Calculated properties

When YScTa2O8 [P2] is calculated with CAM-B3LYP (remark: doubtful: it includes the strain energy of another functional's geometry), the mixing enthalpy with respect to P2/c YTaO4 and P2/c ScTaO4 is 17.01 meV per atom.